Task: estimate the DFT-PBE result for MnFeNi6 (P4/mmm) (-0.75% biaxial strain in the (001) plane).
Answer: ε⊥ (normal to the (001) plane) 0.826 %

Task: estimate the DFT-PBE result for CuAu-ordered GaAlAs2 (P-4m2) (biaxial ε∥ = +1%, (001) plane).
Answer: ε⊥ (normal to the (001) plane) -0.912 %

Q: What does DFT-r2SCAN give for chalcopyrite ZnGeAs2 (biaxial ε∥ = +4.5%, (001) plane)?
A: The ε⊥ (normal to the (001) plane) is -4.311 %.

Task: estimate the DFT-PBE result for BaSrZr2O6 (P4/mmm) (biaxial ε∥ = +0.75%, (001) plane).
Answer: ε⊥ (normal to the (001) plane) -0.370 %

Task: estimate the DFT-PBEsol result for MnCoNi6 (P4/mmm) (biaxial ε∥ = -0.8%, (001) plane).
Answer: ε⊥ (normal to the (001) plane) 0.870 %

Q: What does DFT-r2SCAN give for ZrTi4N5 (I4/m) (-1% biaxial strain in the (001) plane)?
A: The ε⊥ (normal to the (001) plane) is 0.426 %.

Task: estimate the DFT-r2SCAN result for BaYCu2O5 (P4/mmm) (biaxial ε∥ = -1.5%, (001) plane).
Answer: ε⊥ (normal to the (001) plane) 1.464 %

Task: estimate the DFT-r2SCAN result for La3Si2 (P4/mbm) (biaxial ε∥ = -1.6%, (001) plane).
Answer: ε⊥ (normal to the (001) plane) 1.162 %

Q: What does DFT-r2SCAN give for Ba2TiSnO6 (P4/mmm) (-1% biaxial strain in the (001) plane)?
A: The ε⊥ (normal to the (001) plane) is 0.692 %.

Task: estimate the DFT-PBE result for Cu2HgSiSe4 (I-4) (biaxial ε∥ = -2.4%, (001) plane) (remark: doubtful).
Answer: ε⊥ (normal to the (001) plane) 3.014 %

Task: estimate the DFT-PBEsol result for GeSi9 (I-4) (biaxial ε∥ = -2.4%, (001) plane).
Answer: ε⊥ (normal to the (001) plane) 1.874 %

Q: What does DFT-PBEsol give for Pt8In2Te (P4/mmm) (biaxial ε∥ = -4.5%, (001) plane)?
A: The ε⊥ (normal to the (001) plane) is 6.495 %.

Task: estimate the DFT-PBEsol result for Zr2Ti3N5 (I4/mmm) (+1.5% biaxial strain in the (001) plane).
Answer: ε⊥ (normal to the (001) plane) -0.675 %

Task: estimate the DFT (LDA) result for Pb4SnS3Te2 (I4mm) (biaxial ε∥ = +1.5%, (001) plane).
Answer: ε⊥ (normal to the (001) plane) -0.405 %

Q: What does DFT-PBEsol give for Ni6GaAl (P4/mmm) (biaxial ε∥ = -1%, (001) plane)?
A: The ε⊥ (normal to the (001) plane) is 1.283 %.

Q: What does DFT-PBEsol give for CoNiSi4 (P4/mmm) (biaxial ε∥ = +2%, (001) plane)?
A: The ε⊥ (normal to the (001) plane) is -2.217 %.

Task: estimate the DFT-PBEsol result for Cs2ClBr (P4/mmm) (biaxial ε∥ = -3%, (001) plane).
Answer: ε⊥ (normal to the (001) plane) 1.736 %

Q: What does DFT-PBEsol give for CsGaRe2O6 (P4/mmm) (-2% biaxial strain in the (001) plane)?
A: The ε⊥ (normal to the (001) plane) is 0.771 %.

Task: estimate the DFT-PBE result for Hf2Zr3O10 (I4/mmm) (+3% biaxial strain in the (001) plane).
Answer: ε⊥ (normal to the (001) plane) -0.946 %

Q: What does DFT-PBEsol give for HfO2 (P4_2/nmc) (biaxial ε∥ = -3%, (001) plane)?
A: The ε⊥ (normal to the (001) plane) is 1.537 %.

Q: What does DFT-PBE give for NaMgSb (P4/nmm) (biaxial ε∥ = -3.6%, (001) plane)?
A: The ε⊥ (normal to the (001) plane) is 2.075 %.

Task: estimate the DFT-PBEsol result for LaCo2As2 (I4/mmm) (biaxial ε∥ = +3%, (001) plane).
Answer: ε⊥ (normal to the (001) plane) -3.401 %

Task: estimate the DFT-PBE result for In3GaP4 (P-4m2) (biaxial ε∥ = -1.6%, (001) plane).
Answer: ε⊥ (normal to the (001) plane) 1.580 %

Task: estimate the DFT-PBE result for Ba2FeNbO6 (P4/mmm) (+1.5% biaxial strain in the (001) plane).
Answer: ε⊥ (normal to the (001) plane) -1.617 %